DFT results

Calculations on Pb_Si in silica (SiO2) (space group P6_322, hexagonal) (1/12 substitution) with DFT (r2SCAN) (remark: doubtful: the cell isn't fully relaxed) yield an energy of substitution of 7.89 eV.

Calculations on Sn4Ag3 (space group P-1, triclinic) with DFT-LDA yield an electronic density of states near the Fermi level (within about 0.4 eV) of 0.380 states/eV per atom.

Calculations on Mo_Zr (next to 2 In and 10 Zr) in InZr5 (space group P-62m, hexagonal) (1/30 substitution) with r2SCAN+SOC (remark: doubtful: it includes the strain energy of another functional's geometry) yield an energy of substitution of 0.95 eV.

Calculations on a thin film exposing the (110) face of IrW (~8 Å thick, outermost Ir replaced by Pt) with TASK yield an electronic density of states near the Fermi level (within about 0.2 eV) of 0.624 states/eV per atom.

With hybrid DFT (HSE06), we obtain for B_i^0 in CrTa7 (space group R-3m, rhombohedral) (calculated in a cell of 32 atoms) an electronic density of states near the Fermi level (within about 0.4 eV) of 0.892 states/eV per atom.

With SevenNet-0 (machine-learned potential), we obtain for Pt2VTa (space group C2/m, monoclinic) a cell volume per atom of 15.7 Å^3/atom.

With DFT (PBEsol), we obtain for Ga2ZnPd4Sc (space group Immm, orthorhombic) a cell volume per atom of 14.8 Å^3/atom.

With hybrid DFT (HSE06), we obtain for an InAgMg2S4(010) slab (space group Cm, monoclinic) (film thickness 6.1 Å) a conduction band minimum below the vacuum level of 3.90 eV.